{"formula": "diamond cubic silicon", "case": "Ti interstitial migration, path: the lowest for long-range travel, charge +1", "xc": "HSE06", "remark": "the same calculation in r2SCAN missed its lab check", "minimum eigenvalue of ΔP_ij = P_ij(saddle) − ⟨P_ij(ground state)⟩, averaged over orientations, P being the elastic dipole tensor (positive for expansion) [eV]": 0.5, "intermediate principal value of the saddle-point elastic dipole tensor relative to the orientation-averaged ground state (positive = expansive) [eV]": 6.2, "ΔP_max, largest principal elastic dipole of the transition state after subtracting the orientation-averaged ground-state dipole (positive for dilatation of the crystal) [eV]": 9.4}
{"formula": "wurtzite aluminum nitride", "sg": "#186", "case": "O interstitial migration, path: the lowest for long-range travel within one plane, charge -2", "xc": "r2SCAN", "remark": "not checked against measurements", "minimum eigenvalue of ΔP_ij = P_ij(saddle) − ⟨P_ij(ground state)⟩, averaged over orientations, P being the elastic dipole tensor (positive for expansion) [eV]": -1.9, "intermediate principal value of the saddle-point elastic dipole tensor relative to the orientation-averaged ground state (positive = expansive) [eV]": 2.5, "ΔP_max, largest principal elastic dipole of the transition state after subtracting the orientation-averaged ground-state dipole (positive for dilatation of the crystal) [eV]": 9.5}
{"formula": "4H-silicon carbide", "case": "V_Si-mediated B_Si diffusion, path: the lowest for long-range travel within one plane, charge -2", "xc": "HSE06", "remark": "a rival form or path lies close; the pair may not be bound; the supercell may bias an open shell's anisotropy; not checked against measurements", "minimum eigenvalue of ΔP_ij = P_ij(saddle) − ⟨P_ij(ground state)⟩, averaged over orientations, P being the elastic dipole tensor (positive for expansion) [eV]": -11.9, "intermediate principal value of the saddle-point elastic dipole tensor relative to the orientation-averaged ground state (positive = expansive) [eV]": -0.6, "ΔP_max, largest principal elastic dipole of the transition state after subtracting the orientation-averaged ground-state dipole (positive for dilatation of the crystal) [eV]": 10.7}
{"formula": "wurtzite zinc(II) oxide", "sg": "#186", "case": "Si interstitial migration, path: the lowest for long-range travel within one plane, charge +4", "xc": "HSE06", "remark": "a rival form or path lies close; not checked against measurements", "minimum eigenvalue of ΔP_ij = P_ij(saddle) − ⟨P_ij(ground state)⟩, averaged over orientations, P being the elastic dipole tensor (positive for expansion) [eV]": 6.1, "intermediate principal value of the saddle-point elastic dipole tensor relative to the orientation-averaged ground state (positive = expansive) [eV]": 12.6, "ΔP_max, largest principal elastic dipole of the transition state after subtracting the orientation-averaged ground-state dipole (positive for dilatation of the crystal) [eV]": 14.9}
{"formula": "CuAu-I ordered InGaAs2", "sg": "P-4m2", "case": "Zr migration by the interstitial mechanism, an ordered alloy, path: the lowest for long-range travel within one plane, charge +2", "xc": "PBEsol", "remark": "not checked against measurements", "minimum eigenvalue of ΔP_ij = P_ij(saddle) − ⟨P_ij(ground state)⟩, averaged over orientations, P being the elastic dipole tensor (positive for expansion) [eV]": -7.4, "intermediate principal value of the saddle-point elastic dipole tensor relative to the orientation-averaged ground state (positive = expansive) [eV]": -4.9, "ΔP_max, largest principal elastic dipole of the transition state after subtracting the orientation-averaged ground-state dipole (positive for dilatation of the crystal) [eV]": -0.9}
{"formula": "tungsten", "sg": "#229", "case": "C interstitial migration, path: the lowest for long-range travel", "xc": "PBEsol", "remark": "this method missed its lab check", "minimum eigenvalue of ΔP_ij = P_ij(saddle) − ⟨P_ij(ground state)⟩, averaged over orientations, P being the elastic dipole tensor (positive for expansion) [eV]": -8.1, "intermediate principal value of the saddle-point elastic dipole tensor relative to the orientation-averaged ground state (positive = expansive) [eV]": 7.7, "ΔP_max, largest principal elastic dipole of the transition state after subtracting the orientation-averaged ground-state dipole (positive for dilatation of the crystal) [eV]": 7.7}
{"formula": "C-type yttrium(III) oxide", "case": "V_Y-mediated Si_Y diffusion, path: the lowest for long-range travel, charge -2", "xc": "r2SCAN", "remark": "a rival form or path lies close; not checked against measurements", "minimum eigenvalue of ΔP_ij = P_ij(saddle) − ⟨P_ij(ground state)⟩, averaged over orientations, P being the elastic dipole tensor (positive for expansion) [eV]": -20.3, "intermediate principal value of the saddle-point elastic dipole tensor relative to the orientation-averaged ground state (positive = expansive) [eV]": -0.8, "ΔP_max, largest principal elastic dipole of the transition state after subtracting the orientation-averaged ground-state dipole (positive for dilatation of the crystal) [eV]": 1.6}
{"formula": "HfO2", "sg": "Pca21", "case": "W migration by the vacancy mechanism, path: the lowest for long-range travel along one line, on Hf's site, paired with a vacancy of Hf, charge -2", "xc": "HSE06", "remark": "a rival form or path lies close; not checked against measurements", "minimum eigenvalue of ΔP_ij = P_ij(saddle) − ⟨P_ij(ground state)⟩, averaged over orientations, P being the elastic dipole tensor (positive for expansion) [eV]": -11.8, "intermediate principal value of the saddle-point elastic dipole tensor relative to the orientation-averaged ground state (positive = expansive) [eV]": -1.1, "ΔP_max, largest principal elastic dipole of the transition state after subtracting the orientation-averaged ground-state dipole (positive for dilatation of the crystal) [eV]": 8.3}
{"formula": "zinc-blende gallium(III) arsenide", "sg": "#216", "case": "F interstitial migration, path: the lowest for long-range travel, charge -1", "xc": "HSE06", "remark": "the same calculation in r2SCAN missed its lab check", "minimum eigenvalue of ΔP_ij = P_ij(saddle) − ⟨P_ij(ground state)⟩, averaged over orientations, P being the elastic dipole tensor (positive for expansion) [eV]": -4.7, "intermediate principal value of the saddle-point elastic dipole tensor relative to the orientation-averaged ground state (positive = expansive) [eV]": 3.1, "ΔP_max, largest principal elastic dipole of the transition state after subtracting the orientation-averaged ground-state dipole (positive for dilatation of the crystal) [eV]": 3.1}
{"formula": "zinc-blende SiGe", "case": "P interstitial migration, an ordered alloy, path: the lowest for long-range travel, charge -1", "xc": "r2SCAN", "remark": "a rival form or path lies close; not checked against measurements", "minimum eigenvalue of ΔP_ij = P_ij(saddle) − ⟨P_ij(ground state)⟩, averaged over orientations, P being the elastic dipole tensor (positive for expansion) [eV]": -8.1, "intermediate principal value of the saddle-point elastic dipole tensor relative to the orientation-averaged ground state (positive = expansive) [eV]": -3.2, "ΔP_max, largest principal elastic dipole of the transition state after subtracting the orientation-averaged ground-state dipole (positive for dilatation of the crystal) [eV]": 12.4}
{"formula": "cubic diamond (carbon)", "case": "H interstitial migration, path: the lowest for long-range travel, charge -1", "xc": "PBEsol", "remark": "the same calculation in r2SCAN missed its lab check", "minimum eigenvalue of ΔP_ij = P_ij(saddle) − ⟨P_ij(ground state)⟩, averaged over orientations, P being the elastic dipole tensor (positive for expansion) [eV]": -17.7, "intermediate principal value of the saddle-point elastic dipole tensor relative to the orientation-averaged ground state (positive = expansive) [eV]": -5.9, "ΔP_max, largest principal elastic dipole of the transition state after subtracting the orientation-averaged ground-state dipole (positive for dilatation of the crystal) [eV]": 18.6}
{"formula": "magnesia", "sg": "#225", "case": "F interstitial migration, path: the lowest for long-range travel, charge +1", "xc": "DD-r2SCAN", "remark": "not checked against measurements", "minimum eigenvalue of ΔP_ij = P_ij(saddle) − ⟨P_ij(ground state)⟩, averaged over orientations, P being the elastic dipole tensor (positive for expansion) [eV]": -6.9, "intermediate principal value of the saddle-point elastic dipole tensor relative to the orientation-averaged ground state (positive = expansive) [eV]": 2.5, "ΔP_max, largest principal elastic dipole of the transition state after subtracting the orientation-averaged ground-state dipole (positive for dilatation of the crystal) [eV]": 9.5}
{"formula": "c-boron nitride", "case": "V_B-mediated In_B diffusion, path: the lowest for long-range travel, charge -3", "xc": "PBEsol", "remark": "a rival form or path lies close; not checked against measurements", "minimum eigenvalue of ΔP_ij = P_ij(saddle) − ⟨P_ij(ground state)⟩, averaged over orientations, P being the elastic dipole tensor (positive for expansion) [eV]": -11.3, "intermediate principal value of the saddle-point elastic dipole tensor relative to the orientation-averaged ground state (positive = expansive) [eV]": -2.8, "ΔP_max, largest principal elastic dipole of the transition state after subtracting the orientation-averaged ground-state dipole (positive for dilatation of the crystal) [eV]": 16.5}
{"formula": "tetragonal germanium oxide", "case": "Na interstitial migration, path: the lowest for long-range travel along one line, charge +1", "xc": "PBEsol", "remark": "not checked against measurements", "minimum eigenvalue of ΔP_ij = P_ij(saddle) − ⟨P_ij(ground state)⟩, averaged over orientations, P being the elastic dipole tensor (positive for expansion) [eV]": -0.9, "intermediate principal value of the saddle-point elastic dipole tensor relative to the orientation-averaged ground state (positive = expansive) [eV]": 1.5, "ΔP_max, largest principal elastic dipole of the transition state after subtracting the orientation-averaged ground-state dipole (positive for dilatation of the crystal) [eV]": 1.5}
{"formula": "diamond-cubic germanium", "sg": "#227", "case": "Zr interstitial migration, path: the lowest for long-range travel, charge +2", "xc": "HSE06", "remark": "the same calculation in r2SCAN missed its lab check", "minimum eigenvalue of ΔP_ij = P_ij(saddle) − ⟨P_ij(ground state)⟩, averaged over orientations, P being the elastic dipole tensor (positive for expansion) [eV]": 3.1, "intermediate principal value of the saddle-point elastic dipole tensor relative to the orientation-averaged ground state (positive = expansive) [eV]": 7.0, "ΔP_max, largest principal elastic dipole of the transition state after subtracting the orientation-averaged ground-state dipole (positive for dilatation of the crystal) [eV]": 7.0}
{"formula": "beta-Si3N4", "sg": "P63/m", "case": "H migration by the interstitial mechanism, path: the lowest for long-range travel along one line, charge +1", "xc": "r2SCAN", "remark": "not checked against measurements", "minimum eigenvalue of ΔP_ij = P_ij(saddle) − ⟨P_ij(ground state)⟩, averaged over orientations, P being the elastic dipole tensor (positive for expansion) [eV]": -9.0, "intermediate principal value of the saddle-point elastic dipole tensor relative to the orientation-averaged ground state (positive = expansive) [eV]": -1.9, "ΔP_max, largest principal elastic dipole of the transition state after subtracting the orientation-averaged ground-state dipole (positive for dilatation of the crystal) [eV]": 6.5}
{"formula": "fluorite-type cobalt disilicide", "case": "V_Co-mediated Zn_Co diffusion, path: the lowest for long-range travel", "xc": "RPBE", "remark": "not checked against measurements", "minimum eigenvalue of ΔP_ij = P_ij(saddle) − ⟨P_ij(ground state)⟩, averaged over orientations, P being the elastic dipole tensor (positive for expansion) [eV]": 4.6, "intermediate principal value of the saddle-point elastic dipole tensor relative to the orientation-averaged ground state (positive = expansive) [eV]": 7.1, "ΔP_max, largest principal elastic dipole of the transition state after subtracting the orientation-averaged ground-state dipole (positive for dilatation of the crystal) [eV]": 10.4}
{"formula": "fcc gold", "case": "vacancy-mediated Au self-diffusion, path: a nearest-neighbour hop", "xc": "PBEsol", "remark": "this method missed its lab check", "minimum eigenvalue of ΔP_ij = P_ij(saddle) − ⟨P_ij(ground state)⟩, averaged over orientations, P being the elastic dipole tensor (positive for expansion) [eV]": 0.8, "intermediate principal value of the saddle-point elastic dipole tensor relative to the orientation-averaged ground state (positive = expansive) [eV]": 1.8, "ΔP_max, largest principal elastic dipole of the transition state after subtracting the orientation-averaged ground-state dipole (positive for dilatation of the crystal) [eV]": 6.4}
{"formula": "bixbyite indium sesquioxide", "sg": "#206", "case": "As interstitial migration, path: the lowest for long-range travel, charge +3", "xc": "HSE06", "remark": "a rival form or path lies close; not checked against measurements", "minimum eigenvalue of ΔP_ij = P_ij(saddle) − ⟨P_ij(ground state)⟩, averaged over orientations, P being the elastic dipole tensor (positive for expansion) [eV]": -1.2, "intermediate principal value of the saddle-point elastic dipole tensor relative to the orientation-averaged ground state (positive = expansive) [eV]": 7.6, "ΔP_max, largest principal elastic dipole of the transition state after subtracting the orientation-averaged ground-state dipole (positive for dilatation of the crystal) [eV]": 9.9}
{"formula": "face-centered cubic aluminum", "case": "vacancy-mediated Al self-diffusion, path: a nearest-neighbour hop", "xc": "r2SCAN", "remark": "the same calculation in PBEsol missed its lab check", "minimum eigenvalue of ΔP_ij = P_ij(saddle) − ⟨P_ij(ground state)⟩, averaged over orientations, P being the elastic dipole tensor (positive for expansion) [eV]": 0.3, "intermediate principal value of the saddle-point elastic dipole tensor relative to the orientation-averaged ground state (positive = expansive) [eV]": 0.5, "ΔP_max, largest principal elastic dipole of the transition state after subtracting the orientation-averaged ground-state dipole (positive for dilatation of the crystal) [eV]": 5.6}
{"formula": "zircon (ZrSiO4)", "case": "B interstitial migration, path: the lowest for long-range travel along one line, charge +3", "xc": "PBEsol", "remark": "not checked against measurements", "minimum eigenvalue of ΔP_ij = P_ij(saddle) − ⟨P_ij(ground state)⟩, averaged over orientations, P being the elastic dipole tensor (positive for expansion) [eV]": -5.0, "intermediate principal value of the saddle-point elastic dipole tensor relative to the orientation-averaged ground state (positive = expansive) [eV]": 4.2, "ΔP_max, largest principal elastic dipole of the transition state after subtracting the orientation-averaged ground-state dipole (positive for dilatation of the crystal) [eV]": 6.8}
{"formula": "IGZO", "sg": "#10", "case": "Mg interstitial migration, with its cations ordered, path: the lowest for long-range travel along one line, charge +2", "xc": "PBEsol", "remark": "not checked against measurements", "minimum eigenvalue of ΔP_ij = P_ij(saddle) − ⟨P_ij(ground state)⟩, averaged over orientations, P being the elastic dipole tensor (positive for expansion) [eV]": -6.8, "intermediate principal value of the saddle-point elastic dipole tensor relative to the orientation-averaged ground state (positive = expansive) [eV]": -0.7, "ΔP_max, largest principal elastic dipole of the transition state after subtracting the orientation-averaged ground-state dipole (positive for dilatation of the crystal) [eV]": 5.2}
{"formula": "hcp Ru", "sg": "P63/mmc", "case": "Cu migration by the vacancy mechanism, path: the lowest for long-range travel, on Ru's site, paired with a vacancy of Ru", "xc": "r2SCAN", "remark": "the same calculation in PBEsol missed its lab check", "minimum eigenvalue of ΔP_ij = P_ij(saddle) − ⟨P_ij(ground state)⟩, averaged over orientations, P being the elastic dipole tensor (positive for expansion) [eV]": -0.9, "intermediate principal value of the saddle-point elastic dipole tensor relative to the orientation-averaged ground state (positive = expansive) [eV]": 0.0, "ΔP_max, largest principal elastic dipole of the transition state after subtracting the orientation-averaged ground-state dipole (positive for dilatation of the crystal) [eV]": 11.6}
{"formula": "Mo", "sg": "Im-3m", "case": "Sn migration by the vacancy mechanism, path: the lowest for long-range travel, on Mo's site, paired with a vacancy of Mo", "xc": "RPBE", "remark": "the same calculation in PBEsol missed its lab check", "minimum eigenvalue of ΔP_ij = P_ij(saddle) − ⟨P_ij(ground state)⟩, averaged over orientations, P being the elastic dipole tensor (positive for expansion) [eV]": -2.6, "intermediate principal value of the saddle-point elastic dipole tensor relative to the orientation-averaged ground state (positive = expansive) [eV]": 1.0, "ΔP_max, largest principal elastic dipole of the transition state after subtracting the orientation-averaged ground-state dipole (positive for dilatation of the crystal) [eV]": 4.0}